First-principles data

Within DFT (PBEsol), the neutral Sn vacancy in monoclinic CsSnF2Br in Cm (35-atom cell) is found to have an average nearest-neighbor outward relaxation at the defect site of 1.327 angstrom and a max. displacement of host atoms of 2.032 angstrom. Within DFT (PBEsol), Nb substituting for In in B1 indium(III) nitride (1 in 16) is found to have a N(E) within ~0.4 eV of EF of 0.211 states/eV per atom. Within PET-MAD-S 1.6 (machine-learned potential), a neutral Na vacancy in NaBe4As3 in R-3m (32-atom cell, from the pure elements) is found to have an E_form of 2.08 eV. a (100)-oriented orthorhombic SrPdNiGa5 surface in Imm2 (10.0 Å film) was studied in DFT (PBEsol), where its calculated bandgap energy equals 0.00 eV. B substituting for C (site 1 of 2) in orthorhombic ruthenium tetracarbonyl in Ibam (1 in 16) was studied in rVV10 (remark: doubtful), where its total magnetic moment per cell equals 0.299 μB and its largest on-site spin moment equals 0.009 μB. rhombohedral Nb3Mo3CuAl in R3 was studied in hybrid DFT (HSE06), where its N(E) within ~0.4 eV of EF equals 0.784 states/eV per atom. Within DFT (r2SCAN), Ga substituting for Fe (15-fold site) in hexagonal Fe5Si3 in P63/mcm (1 in 20) is found to have a N(E) within ~0.4 eV of EF of 0.629 states/eV per atom, a spin polarization near the Fermi level of -54.29 % and a largest on-site spin moment of 2.329 μB. Ga5P3Sb2 in Imm2 was studied in PET-OMat-S (machine-learned potential) (remark: without LO-TO splitting), where its highest Γ-point phonon frequency equals 353 cm^-1. A neutral interstitial H atom in trigonal La2Ir in P-3m1 (27-atom cell, La-rich) was studied in DFT (PBEsol), where its E_form equals -0.68 eV. a (11-20)-oriented hexagonal Hf2GaC surface in P63/mmc (8.1 Å film) was studied in DFT (PBEsol), where its calculated bandgap energy equals 0.00 eV. orthorhombic GaAl3P4 in Pmm2 (under -0.75% of biaxial strain in the (100) plane ({110} on the underlying cubic axes)) was studied in evGW0@r²SCAN, where its calculated widest band gap in the vicinity of the Fermi level equals 2.248 eV and its calculated electronic gap between occupied and empty levels equals 2.248 eV. Within r²SCAN+D3(BJ), Br substituting for Se (site 1 of 4) in trigonal HfSeTe in P3m1 (1 in 16) is found to have a substitution energy E_sub of 0.17 eV.